Computed values

* AuAl₂ (Fm3̄m), Ga solute, Δμ_i ≤ 0 and vacancy E_f ≥ 0 as the only bounds on the rich limits, no limits from other compounds: RPBE on r2SCAN geometries (remark: the same calculation in r2SCAN missed its lab check) equilibrium E_a for Al-vacancy-assisted diffusion from the ground-state site, Au-rich 1.64 eV, equilibrium E_a for Al-vacancy-assisted diffusion from the ground-state site, Al-rich 2.42 eV